DFT results

rev-vdW-DF2 gives interstitial F in the Mo(111) subsurface (F adlayer at 9.7 at./nm² (5 at./cell), most weakly held atom buried at its energetically preferred site no more than 2.15 Å down, rest of the layer still on the surface) (remark: metastable, as a structure with another adatom moved lies lower) a largest displacement of a host atom (in the cell, from all its F atoms together) of 0.74 Å and a strain energy of the host lattice (in the cell, from all its F atoms together) of 2.66 eV.